SrPo(BO3)2 in R-3 was studied in r2SCAN meta-GGA, where its m*_DOS (electrons) equals 2.5 m_0, its electron effective density of states (Nc) at 300 K equals 9.7e+19 cm⁻³, its splitting between the lowest and second-lowest conduction bands equals 0.80 eV, its hole effective mass equals 3.3 m_0, its valence-band density-of-states effective mass equals 12 m_0 and its VB effective density of states at 300 K equals 1.1e+21 cm⁻³.